compound, system, functional, remark, ΔE_uptake of the ligand [eV]
"ZrF4 (β polymorph), (-111) surface", "reaction Zr* + PMe3(g) → Zr(PMe3)* at a top Zr atom (originally bonded to 6 F), cell area 1.80 nm²", RPBE//r²SCAN+rVV10, not checked against measurements; a state may be metastable, -0.23
fluorinated α-Al2O3(0001) with 10.2 F/nm², "reaction AlI* + F* + HI(g) → AlI2* + HF(g) at a top Al atom (originally bonded to 3 F and 3 O), rebuilt surface geometry, in-plane cell area 1.37 nm²", r²SCAN+rVV10, "not checked against measurements; a state may be metastable; the starting site has a lower form; the surface has many rebuilt forms, and lower ones may exist", 0.41